Computed values

Calculations on a Zn atom (neighbours O at 1.86 and 1.92 Å; nearest metal Ga at 2.70 Å; 1.83 Å from the defect) with the most spin in its sphere at an O vacancy (charge +1; the missing O was bonded to 1 Ga and 2 Zn; nearest metals Zn at 1.8 Å, Ga at 1.8 Å, Zn at 2.3 Å, Zn at 2.6 Å and Zn at 3.2 Å) in InGaZnO<sub>4</sub> (amorphous) with DFT (r2SCAN) (remark: a learned potential made the glass; it may ionize in a larger cell; this form is never the stable one in HSE06) yield a net s spin on the atom (in its PAW sphere) of 0.072 electrons, a net p spin on the atom (in its PAW sphere) of 0.057 electrons and a net d spin on the atom (in its PAW sphere) of 0.010 electrons.